crystal & system & method & remark & result \\
\hline
amorphous Si$_{3}$N$_{4}$ with 4.3 NH$_{2}$ and 4.3 NH per 100 Å² of surface & reaction N-H* + MoO2Cl2 → N-MoO2Cl* + HCl at a full inhibitor layer of 1,2-ethanedithiol (bound by ethanedithiol + NH2* → C2H5S2* + NH3; 3.4 per nm²), less one molecule per cell,, cell footprint 1.16 nm² & r2SCAN+rVV10 & an unconfirmed saddle; one patch of a glass that a learned potential made; the reference layer relaxed to a lower form; the slab has a lower form & q$_{Bader}$ of the reacting H atom at the transition state 0.38 e; q$_{Bader}$ of the reacting Mo atom at the transition state 2.53 e; q$_{Bader}$ of the reacting Cl atom at the transition state -0.45 e \\
amorphous HfO$_{2}$ with 6.7×10¹⁴ OH/cm² & reaction [C6H5N]H* + HfCp(NMe2)3 → [C6H5N]Hf(C5H5)(NMe2)2* + HNMe2 (HfCp(NMe2)3 = (cyclopentadienyl)tris(dimethylamido)hafnium) at a full inhibitor layer of aniline (bound by aniline + OH* → C6H6N* + H2O; 4.2 per nm²), less one molecule per cell,, cell footprint 1.19 nm² & r2SCAN+rVV10 & an unconfirmed saddle; one patch of a glass that a learned potential made & q$_{Bader}$ of the reacting H atom at the transition state 0.43 e; q$_{Bader}$ of the reacting Hf atom at the transition state 2.35 e \\
amorphous SiO$_{2}$ with 4.1×10¹⁴ OH/cm² & reaction O-H* + SiMe3(OMe) → O-SiMe3* + MeOH (SiMe3(OMe) = methoxytrimethylsilane), cell footprint 1.45 nm² & r2SCAN+rVV10 & one patch of a glass that a learned potential made; the slab has a lower form & q$_{Bader}$ of the reacting H atom at the transition state 0.65 e; q$_{Bader}$ of the reacting Si atom at the transition state 3.02 e \\